Calculated properties

crystal & space group & case & method & net spin on all the O atoms [electrons] & net spin on all the Si atoms [electrons] & net spin on all the Y atoms [electrons] \\
\hline
alpha-quartz silica & #154 & $\mathrm{Y_{Si}}$, charge state 0, total spin 1/2, approximate point group C1 & DD-PBE0 on HSE06 geometries & 1.01 & 0.00 & 0.00 \\